compound & symmetry & system & functional & result \\
\hline
orthorhombic PF$_{3}$ & Ama2 & at 4 GPa & LDA & computed band gap 5.47 eV \\
LiNbIrTl & F-43m & on the lattice of LiNbIrAl & MVS & hole conductivity effective mass (directional harmonic mean) 0.231 m0 \\